transition-state theory on rev-vdW-DF2//r²SCAN+rVV10 run on W (110), bare, HfCl4 adsorbed on a full inhibitor layer of trichloro(propyl)silane (bound by Si(nPr)Cl3 → SiC3H7* + 3 Cl*; 1.3 per nm²), 1.48 nm² cell, gas at 10 Pa (remark: not checked against measurements; with estimated vibrations) finished: log10 θ_mol,eq (fractional, non-reactive) at 250 °C = -6.5
HSE run on alpha-quartz SiO2 in P3221, Fe on Si's site, charge +1, spin 3/2, about C2 symmetry finished: total spin population on the Fe atoms = 2.64 electrons, total spin population on the O atoms = 0.31 electrons, total spin population on the Si atoms = 0.04 electrons
transition-state theory on rev-vdW-DF2//r²SCAN+rVV10 run on clean Si0.75Ge0.25(001)-2×1, strained to the lattice of Si (−1.0%), reaction AsH3(g) → AsH2* + H* (dissociative adsorption) at the two atoms of one dimer (bare Si and bare Si), 2.36 nm² cell (remark: r2SCAN+rVV10 missed its lab check on barriers; one random arrangement of the alloy) finished: log10 r (r in s⁻¹ per free site), from the gas phase at 1 Torr and 400 °C = 3.6, log10 r (r in s⁻¹ per free site), from the gas phase at 1 Torr and 600 °C = 3.4, log10 r (r in s⁻¹ per free site), from the gas phase at 1 Torr and 800 °C = 3.3, log10 r (r in s⁻¹ per free site), from the gas phase at 1 Torr and 1000 °C = 3.3, log₁₀ of the first-order rate constant for reaction from the adsorbed state, in s⁻¹, at 400 °C = 8.4, log₁₀ of the first-order rate constant for reaction from the adsorbed state, in s⁻¹, at 600 °C = 9.4
r²SCAN+rVV10 run on Si-doped t-HfO2 (P42/nmc) at 6.25% of cation sites, with dopants filling successive neighbouring cation planes perpendicular to the polar-phase c axis, stress-free, Hf30Si2O64 cell (remark: the tetragonal cell is distorted, and is tetragonal only on average) finished: average Bader charge of Si = 3.31 e, average Bader charge of Hf = 2.74 e, average Bader charge of O = -1.39 e
optB88-vdW//rev-vdW-DF2 run on the reaction CH2CHCHCH2* → CH2CHCCH2* + H* on Ir(111) (remark: the same calculation in rev-vdW-DF2 missed its lab check) finished: activation barrier relative to the adsorbed reactant = 0.39 eV, transition-state energy relative to the gas-phase reactant = -1.92 eV
r²SCAN+rVV10 on rescaled r²SCAN geometries run on PtAl2 in Fm-3m, F trapped at a vacancy of Al (remark: not checked against measurements; a lower, broken-up form of the interstitial isn't counted) finished: common logarithm of the vacancy content per matrix atom that puts half of the F in F–vacancy complexes at 100 °C = -14.6, common logarithm of the vacancy content per matrix atom that puts half of the F in F–vacancy complexes at 400 °C = -8.3, common logarithm of the vacancy content per matrix atom that puts half of the F in F–vacancy complexes at 800 °C = -5.3
r²SCAN run on Si replacing Al at the coincidence heterointerface of RuAl(110) and the Ta-terminated (0001) face of WC-prototype TaN, substituting on the most open Al site, one solute atom per 1.51 nm², matched at 6:10 surface cells, rotated by 24.7°, TaN strained by 1.6% and -0.5% (remark: not checked against measurements; an idealized interface, with no sites tried inside the TaN) finished: solute binding energy relative to a substitutional site in bulk RuAl, negative if bound = 0.24 eV
binary-encounter-Bethe (BEB) theory on Hartree-Fock orbitals with an ωB97M-V threshold run on gaseous YCl2(SMe), name: dichloro(methanethiolato)yttrium (remark: not checked against measurements; Hartree-Fock's electronic state may differ from DFT's) finished: ⟨σ_ion v⟩ for Maxwellian electrons at kT_e = 2 eV = 4.9e-16 m³/s, ⟨σ_ion v⟩ for Maxwellian electrons at kT_e = 3 eV = 4e-15 m³/s, ⟨σ_ion v⟩ for Maxwellian electrons at kT_e = 5 eV = 2.5e-14 m³/s, ⟨σ_ion v⟩ for Maxwellian electrons at kT_e = 10 eV = 1.3e-13 m³/s
HSE run on interstitial oxygen in amorphous InGaZnO4 quenched at 3 K/ps, at a site where it rests at charge 0 as a peroxide ion, with O bonded to In at 2.19 Å, In at 2.22 Å, Zn at 2.26 Å, and O bonded to Ga at 2.10 Å, Zn at 2.11 Å (remark: a learned potential made the glass; not checked against measurements, and a related check on crystals missed; the RPA puts such levels lower in energy; one site in one model) finished: trap depth Ec − Et (2-/0) = 1.06 eV
harmonic transition-state theory on optB88-vdW//rev-vdW-DF2 run on RuH(PF2)2(PF3)2* dissociation into RuH(PF2)(PF3)2* and PF2* on Ru(0001) (remark: the same calculation in rev-vdW-DF2 missed its lab check on barriers; a bond is so stretched that an adsorbate may be little more than its pieces; the saddle has no imaginary mode on a rigid slab; the path may not begin at the reactant's pose) finished: log10(k1/s⁻¹), forward step, T = 200 °C = 10.8, log10(k1/s⁻¹), forward step, T = 300 °C = 11.1, log10(k1/s⁻¹), forward step, T = 400 °C = 11.3
r²SCAN run on wurtzite GaN with Zn on 18.8% of the cation sites and compensating vacancies on 6.25% of the N sites, stress-free, one quasi-random Ga39Zn9N45 cell, single domain (remark: not checked against measurements) finished: piezoelectric stress coefficient e33 = 0.79 C/m², piezoelectric stress coefficient e31 = -0.43 C/m², piezoelectric stress coefficient e15 = -0.27 C/m², clamped-film piezoelectric coefficient e31,f = -0.65 C/m²
HSE06 on r²SCAN geometries run on amorphous oxide with a metal composition of In:Ga:Zn = 1:1:4, O atom (bonded to 2 Ga and 2 Zn; 2.70 Å from the defect) at an O vacancy holding two H (charge +2; as one H on metal and a hydroxyl; the missing O was bonded to 2 Ga and 1 Zn; nearest metals Ga at 1.8 Å, Zn at 1.9 Å, Ga at 2.0 Å, Ga at 3.2 Å and Ga at 3.4 Å) (remark: such values missed their lab check; a learned potential made the glass) finished: C_Q(¹⁷O) = 4.24 MHz